{"formula": "reaction ReOCl2(g) + e⁻ → ReOCl⁻(g) + Cl(g)", "xc": "PBE0-D3(BJ)//ωB97X-D3(BJ)", "remark": "not checked against measurements", "thermochemical threshold energy at 0 K [eV]": 2.34}
{"formula": "reaction TaOF2(g) + e⁻ → TaOF⁻(g) + F(g)", "xc": "PBE0-D3(BJ)//ωB97X-D3(BJ)", "remark": "not checked against measurements", "thermochemical threshold energy at 0 K [eV]": 5.04}
{"formula": "the gas-phase dissociative electron attachment e⁻ + NbO(OMe) → Nb(OMe)⁻ + O", "xc": "CCSD(T)//ωB97X-D3(BJ)", "remark": "not checked against measurements; some of this molecule's thresholds have a large triples correction", "thermochemical threshold energy at 0 K [eV]": 6.84}
{"formula": "gas-phase dissociative electron attachment e⁻ + Ni(PMe3) → Ni⁻ + PMe3", "xc": "ωB97M-V//ωB97X-D3(BJ)", "remark": "not checked against measurements; unsure, as CCSD(T) disagrees; the double hybrid and the other functionals disagree; a ground state's spin is unsure", "thermochemical threshold energy at 0 K [eV]": 0.02}
{"formula": "gas-phase dissociative attachment (e + AlCl2(NH3) → Cl + AlCl(NH3)⁻, anion made up of weakly associated fragments)", "xc": "r2SCAN-D4//ωB97X-D3(BJ)", "remark": "not checked against measurements", "thermochemical threshold energy at 0 K [eV]": 3.99}
{"formula": "gas-phase dissociative ionization e⁻ + SnH3Et → SnH3 + C2H5⁺ + 2 e⁻", "xc": "r2SCAN-D4//ωB97X-D3(BJ)", "remark": "not checked against measurements", "thermochemical threshold energy at 0 K [eV]": 10.73}
{"formula": "electron-induced dipolar dissociation of gaseous B(NH2)2 into B(NH2)⁺ and NH2⁻", "xc": "B2GP-PLYP-D3(BJ)//ωB97X-D3(BJ)", "remark": "not checked against measurements", "thermochemical threshold energy at 0 K [eV]": 12.17}
{"formula": "gas-phase dissociative ionization e⁻ + Zn(SMe)2 → Zn(SMe)⁺ + SMe + 2 e⁻", "xc": "r2SCAN-D4//ωB97X-D3(BJ)", "remark": "not checked against measurements", "thermochemical threshold energy at 0 K [eV]": 11.11}
{"formula": "gas-phase ion-pair formation e⁻ + Hf(MeCp) → Hf⁺ + MeCp⁻ + e⁻", "xc": "B2GP-PLYP-D3(BJ)//ωB97X-D3(BJ)", "remark": "not checked against measurements; spin-contaminated; an atom's spin-orbit lowering may be too small", "thermochemical threshold energy at 0 K [eV]": 9.11}
{"formula": "reaction HfF4(CO)(g) + e⁻ → HfF4⁻(g) + CO⁺(g) + e⁻", "xc": "r2SCAN-D4//ωB97X-D3(BJ)", "remark": "not checked against measurements", "thermochemical threshold energy at 0 K [eV]": 13.72}
{"formula": "dissociative electron ionisation of an isolated SeHCl molecule into SeCl⁺, atomic hydrogen and 2 outgoing electrons", "xc": "r2SCAN-D4//ωB97X-D3(BJ)", "remark": "not checked against measurements", "thermochemical threshold energy at 0 K [eV]": 12.18}
{"formula": "gas-phase dissociative ionization e⁻ + iBu → Me2C=CH2 + H⁺ + 2 e⁻", "case": "parent molecule: isobutyl radical", "xc": "r2SCAN-D4//ωB97X-D3(BJ)", "remark": "not checked against measurements", "thermochemical threshold energy at 0 K [eV]": 15.04}
{"formula": "gas-phase electron-impact dissociative ionization e + Hf(OH)4 → Hf(OH)3⁺ + OH + 2e", "xc": "B2GP-PLYP-D3(BJ)//ωB97X-D3(BJ)", "remark": "not checked against measurements", "thermochemical threshold energy at 0 K [eV]": 12.07}
{"formula": "electron-induced dipolar dissociation of gaseous SnCl2(NH2) into SnCl2⁺ and NH2⁻", "xc": "ωB97M-V//ωB97X-D3(BJ)", "remark": "not checked against measurements", "thermochemical threshold energy at 0 K [eV]": 10.53}
{"formula": "the gas-phase dissociative ionization e⁻ + BH2(tBu) → BH(tBu) + H⁺ + 2 e⁻", "xc": "r2SCAN-D4//ωB97X-D3(BJ)", "remark": "not checked against measurements", "thermochemical threshold energy at 0 K [eV]": 17.85}
{"formula": "gas-phase ion-pair formation e⁻ + nPrCHO → nPr⁺ (rearranged) + HCO⁻ + e⁻", "case": "parent molecule: butanal", "xc": "B2GP-PLYP-D3(BJ)//ωB97X-D3(BJ)", "remark": "not checked against measurements", "thermochemical threshold energy at 0 K [eV]": 10.42}